Calculated properties

Compound, Space group, Method, Electron effective mass along b [m0], [10−1]-direction electron mass [m0], me* at 27° from the (100) plane normal [m0]
Y3In5S12, P21/m, DFT-r2SCAN, 0.54, 0.76, 6.2